Computed values

Q: What does DFT-r2SCAN give for PtS in P42/mmc, no. 131?
A: The formation energy is -0.55 eV/atom.
Measurements on PtS (P42/mmc) find a formation enthalpy of -81.6 kJ/mol (cooperite).

Q: What does DFT-r2SCAN give for Ir2S3 in Pbcn, no. 60?
A: The shear modulus is 107 GPa and the Young's modulus is 269 GPa.

Task: estimate the r2SCAN+U result for Ba3Y2Fe3O12 in P1.
Answer: net magnetic moment 0.00 μB/atom

Task: estimate the r2SCAN+rVV10 result for H2O in I41/amd, no. 141 (nonmagnetic calculation).
Answer: formation energy -1.06 eV/atom
In the lab, H2O (ice, P63/mmc) shows a formation enthalpy of -292.72 kJ/mol (298 K).